{"compound": "monoclinic hafnium oxide", "system": "Sr-Ti pair (SrHf–TiHf), charge -1, spin 1/2, about C1 symmetry, nucleus: Hf with 7 O at 1.98 to 2.31 Å, 2.2 Å from the atom with the most spin", "method": "PBEsol on HSE06 geometries", "remark": "this charge is never the stable one", "site spin magnetisation (Voronoi-cell integration) [electrons]": -0.010}
{"compound": "4H-silicon carbide", "system": "Be on the Si site complexed with vanadium on the Si site, 4H polytype, charge -2, spin 1/2, on the hexagonal site of Si and the quasi-cubic site of Si, about Cs symmetry, nucleus: V with 4 C at 1.85 to 2.09 Å, part of the defect and with the most spin", "method": "r2SCAN on HSE06 geometries", "site spin magnetisation (Voronoi-cell integration) [electrons]": 1.006}
{"compound": "monoclinic zirconia", "system": "La-N pair (LaZr–NO), charge +3, spin 1/2, on the O site with 3 Zr at a mean 2.09 Å, about C1 symmetry, nucleus: Zr with 7 O at 2.02 to 2.30 Å and 1 N at 2.58 Å, 2.58 Å from the atom with the most spin", "method": "DD-PBE0 on HSE06 geometries", "site spin magnetisation (Voronoi-cell integration) [electrons]": 0.003}